Calculated properties

r2SCAN+rVV10 run on InBiSe in Pnma, (001) face finished: VBM depth below vacuum = 5.32 eV
r2SCAN, for the best-conducting or the mean polarisation run on Sn5Cu3Ba2 in Ibam finished: lowest plasmon energy (best-conducting or mean polarization) = 11.70 eV
r2SCAN meta-GGA run on Zr2HfC2 in C2/m finished: elastic shear modulus = 114.1 GPa, E = 279 GPa
r2SCAN, for the best-conducting or the mean polarisation run on IrTh2Br2 in R-3m (remark: above a zero of ε1 at 0.71 eV that is too damped to count) finished: lowest plasmon energy (best-conducting or mean polarization) = 4.29 eV